DFT results

Q: What does hybrid DFT (HSE06) give for Sc6Se2S3 (010) (space group No. 12) (11.0 Å thick film)?
A: The workfunction is 3.14 eV.